r²SCAN gives H substituting for O in scheelite-type SrMoO4 (space group I41/a) (6.25% H) a computed widest gap near the Fermi level of 2.957 eV and a computed gap between filled and empty levels of 0.975 eV. HSE06 predicts that an atomically thin sheet of Hf3S5Se3Ti has a computed widest gap near the Fermi level of 1.106 eV and a computed gap between filled and empty levels of 1.106 eV.